First-principles data

- a-HfO2 with 6.7 F/nm², reaction MoCl5 → MoCl4* + Cl* at a full inhibitor layer of (dimethylamino)trimethylsilane (bound by SiMe3(NMe2) + F* → C2H6N* + SiC3H9F; 2.5 per nm²), lateral cell area 1.19 nm², under 10 Pa of gas: transition-state theory on HSE06-D3(BJ)//r2SCAN+rVV10 (remark: not checked against measurements; one patch of a glass that a learned potential made; the slab has a lower form; with estimated vibrations) log10(k/s⁻¹) from the adsorbed state at 400 °C 4.7
- bare TiN(100) surface, reaction [C5H8N]* + Ru(tmm)(CO)3 → [C5H8N]Ru(tmm)(CO)2* + CO (Ru(tmm)(CO)3 = tricarbonyl(trimethylenemethane)ruthenium) at a full inhibitor layer of pentanenitrile (bound by BuCN → C5H8N* + ½ H2; 2.8 per nm²), lateral cell area 1.78 nm², under 10 Pa of gas: transition-state theory on r2SCAN+rVV10 (remark: not checked against measurements; its electronic state is in doubt; with estimated vibrations) common logarithm of the net per-site reaction rate in s⁻¹ at 150 °C, competition from other reactions ignored -14.4, common logarithm of the net per-site reaction rate in s⁻¹ at 250 °C, competition from other reactions ignored -12.1, common logarithm of the net per-site reaction rate in s⁻¹ at 350 °C, competition from other reactions ignored -10.5